DFT results

crystal; case; method; remark; result
hydrogenated amorphous SiCN with 39 atomic percent hydrogen (simulated as Si36N22C28H54); reaction Si-H + HF → Si-F + H2 of one molecule with one Si-H bond, at one 1.49 Å bond picked for a low transition state, with the attacked Si bonded to 1 H, 2 N and 1 C, and the leaving H to 1 Si, with the molecule beside it, before it reacts; r2SCAN+rVV10; the glass is a bond-switching model; "net Bader charge of the silicon atom under attack 2.90 e; Bader charge on the leaving H atom -0.69 e; Bader charge of the fluorine from the molecule -0.77 e; QTAIM charge of the transferred H atom 0.70 e"
p-OSG (SiCOH) with 2 CH3 per 3 Si (cell composition Si27C18O45H54); reaction Si-O + NH3 → Si-NH2 + H-O of one molecule with one Si-O bond, local environment of one typical 1.63 Å bond before the molecule approaches: 4 O around the attacked Si, 2 Si around the departing O, with a 137° bond angle at the latter; r2SCAN+rVV10; the glass is a bond-switching model; "net Bader charge of the silicon atom under attack 3.27 e; Bader charge on the leaving O atom -1.64 e"